Calculated properties

Calculations on PbZrSe₃ (Amm2) with DFT-r2SCAN yield an energy of formation of -1.02 eV/atom.